{"formula": "MgSc2O4", "sg": "R3m", "xc": "LDA (VWN)", "calculated minimum direct energy gap [eV]": 3.959}
{"formula": "Mo2WO8", "sg": "P-3m1, no. 164", "case": "(0001) biaxial strain, ε_∥ = +3%, ε_⊥ = 0", "xc": "BEEF-vdW", "electronic density of states near the Fermi level (within about 0.4 eV) [states/eV per atom]": 0.314}
{"formula": "ordered Sc2Hf0.5Ti0.5In3", "sg": "I4/mmm, no. 139", "xc": "PET-OMat-S (machine-learned potential)", "mean atomic volume [A^3/atom]": 21.8}
{"formula": "CaSiTeO6", "sg": "P-6c2, no. 188", "case": "ε_[0001] = +4.5%, uniaxial", "xc": "GGA-PBEsol", "remark": "without LO-TO splitting", "highest Γ-point phonon frequency [cm⁻¹]": 796}
{"formula": "Pt2P3N", "sg": "P21, no. 4", "case": "uniaxial strain ∥ [010]: -4.5%, transverse dimensions constant", "xc": "MACE-MPA-0 (machine-learned potential)", "remark": "without LO-TO splitting", "highest Γ-point phonon frequency [cm⁻¹]": 592}
{"formula": "Ba2AlTaO6 (barium aluminum tantalate)", "sg": "P4/mmm, no. 123", "xc": "GGA-PBEsol", "incompressibility [GPa]": 173}
{"formula": "ordered In0.5Ga0.25Al0.25P0.5As0.5", "sg": "Cm, no. 8", "xc": "MACE-MPA-0 (machine-learned potential)", "mean atomic volume [A^3/atom]": 25.0}
{"formula": "NiPt3Mo2", "sg": "P-6m2, no. 187", "xc": "r²SCAN", "single-crystal elastic constant C44 [GPa]": 88.66, "Poisson's ratio (Hill)": 0.384, "longitudinal sound speed in the polycrystalline material [km/s]": 4.722, "transverse sound velocity v_t of the polycrystalline aggregate [km/s]": 2.052, "θ_D from elastic constants [K]": 282.5}
{"formula": "InAgSb2", "sg": "Pmm2, no. 25", "xc": "HSE", "remark": "doubtful: it relaxed to a cell whose proportions differ from the given one's by over 8%", "mean atomic volume [A^3/atom]": 24.3}
{"formula": "ZnCaO2", "sg": "Cmcm, no. 63", "xc": "SevenNet-l3i5+D3(BJ) (machine-learned potential)", "formation energy per atom [eV atom⁻¹]": -2.21}
{"formula": "PdO2 (palladium(IV) oxide)", "sg": "Pa-3, no. 205", "xc": "GGA-PBEsol", "remark": "without LO-TO splitting", "highest Γ-point phonon frequency [cm⁻¹]": 595}
{"formula": "Ti2Hf3CN4", "sg": "P-6m2", "xc": "PBEsol+SOC", "electronic density of states near the Fermi level (within about 0.2 eV) [states/eV per atom]": 0.734}
{"formula": "SnAgY2", "sg": "Fm-3m, no. 225", "xc": "DFT-LDA", "electronic density of states near the Fermi level (within about 0.2 eV) [states/eV per atom]": 1.003, "Fermi velocity averaged over the Fermi surface [10⁵ m/s]": 2.359}
{"formula": "MoTi3Ge2", "sg": "P4/mmm, no. 123", "xc": "PET-MAD-S 1.6 (machine-learned potential)", "single-crystal elastic constant C44 [GPa]": 22.13, "Poisson's ratio (Hill)": 0.403}
{"formula": "SnSb3", "sg": "R-3m, no. 166", "xc": "GGA-PBEsol", "density ρ [g/cm3]": 6.924, "⟨d_NN⟩ [Å]": 2.936, "unit-cell parameter a [Å]": 8.592, "cell length c [Å]": 10.89, "mean Sb-site bond distance (CN = 2) [Å]": 2.911}
{"formula": "ordered Sn0.25Si0.25Ge0.5", "sg": "Pm, no. 6", "xc": "GGA-PBEsol", "formation energy per atom [eV atom⁻¹]": 0.08}
{"formula": "TiNbVBi", "sg": "I4/mmm", "xc": "r2SCAN+SOC", "formation energy per atom [eV atom⁻¹]": 0.07}
{"formula": "GaIr3Lu2", "sg": "R-3m, no. 166", "xc": "PET-OMat-S (machine-learned potential)", "incompressibility [GPa]": 172}
{"formula": "OsScLa", "sg": "P4/nmm, no. 129", "xc": "MS-B86bl", "electronic density of states near the Fermi level (within about 0.2 eV) [states/eV per atom]": 0.731}
{"formula": "LuLaCa2", "sg": "P4mm, no. 99", "xc": "GGA-PBEsol", "incompressibility [GPa]": 25}
{"formula": "Co3Ni", "sg": "Pm-3m", "case": "at 6 GPa", "xc": "revTPSS", "mean atomic volume [A^3/atom]": 10.2}
{"formula": "Ca2CoZnO2Se2", "sg": "P3m1", "xc": "r²SCAN", "remark": "not the ground state", "largest on-site spin moment [μ_B]": 2.324}
{"formula": "TiNb2C3", "sg": "Immm, no. 71", "xc": "GGA-PBEsol", "electronic density of states near the Fermi level (within about 0.2 eV) [states/eV per atom]": 0.328, "G_VRH [GPa]": 214.7, "Hill Young's modulus E_H [GPa]": 521.4, "Drude plasma energy ħω_p averaged over directions [eV]": 6.187, "direction-averaged ρλ [10⁻¹⁶ Ω m²]": 9.042, "Poisson's ratio (Hill)": 0.214}
{"formula": "RuTiGe", "sg": "P-6m2, no. 187", "xc": "r²SCAN", "density ρ [g/cm3]": 8.175, "⟨d_NN⟩ [Å]": 2.566, "unit-cell parameter a [Å]": 4.208, "cell length c [Å]": 2.935, "mean Ru-site bond distance (CN = 3) [Å]": 2.429}
{"formula": "IrFeRbAs2", "sg": "I-4m2, no. 119", "xc": "PET-OMat-S (machine-learned potential)", "largest normal-mode wavenumber at the simulation cell's Brillouin-zone center [cm⁻¹]": 269.9, "formation energy referenced to the I4/mmm phases of RbIr2As2 and RbFe2As2 [meV per atom]": 4.254}
{"formula": "Na3H2F", "sg": "Immm, no. 71", "xc": "r²SCAN", "remark": "without LO-TO splitting", "highest Γ-point phonon frequency [cm⁻¹]": 867}
{"formula": "Sc2CaSe4", "sg": "I422, no. 97", "case": "constrained to the CaAl2Se4 lattice", "xc": "r²SCAN", "static dielectric constant κ": 15.2}
{"formula": "Ga4CN2O", "sg": "I-42m, no. 121", "case": "constrained to the Al4CN2O lattice", "xc": "HSE", "calculated electronic band gap [eV]": 3.28}
{"formula": "CuTiZr", "sg": "Imma, no. 74", "xc": "PBEsol+DMFT", "largest long-lived d-shell local moment in the paramagnetic state [μ_B]": 0.346, "largest instantaneous d-shell moment m_inst [μ_B]": 1.687, "quasiparticle mass renormalization": 1.160}
{"formula": "Hf2MoNi", "sg": "P4/mmm", "case": "on the lattice of Hf2MoPd", "xc": "SCAN", "calculated electronic band gap [eV]": 0.00}
{"formula": "HOF", "sg": "P212121, no. 19", "xc": "HSE06+D3", "unit cell dimension b [Å]": 4.802, "density ρ [g/cm3]": 1.984, "⟨d_NN⟩ [Å]": 1.134}
{"formula": "ordered Ba0.5Sr1.5MgP2", "sg": "Cm, no. 8", "xc": "r²SCAN", "static dielectric constant κ": 14.5}